SevenNet-0 (machine-learned potential) run on Co2RuMo (I4/mmm, no. 139) (remark: doubtful: it relaxed to a cell whose proportions differ from the given one's by over 8%) finished: formation energy = -0.09 eV per atom
MACE-MPA-0+D3(BJ) (machine-learned potential) run on Al2AgCuS3Te (Cm, no. 8) finished: formation energy = -0.64 eV per atom